According to LAK on r2SCAN geometries, a Ga atom (bonded to 4 O; 2.66 Å from the defect) at interstitial H (charge -1; as a hydroxyl; nearest metals Ga at 2.3 Å, Ga at 2.4 Å, Ga at 2.7 Å, Zn at 2.7 Å and Zn at 2.7 Å) in non-crystalline InGaZnO4 (remark: such values missed their lab check; a learned potential made the glass; the structure isn't a minimum in HSE06; it may ionize in a larger cell; metals trap two of the electrons, and in HSE06 such forms are almost never as stable as charge +1; includes a lasting rearrangement of the glass) has a ⁷¹Ga NMR quadrupolar coupling parameter C_Q of 18.2 MHz.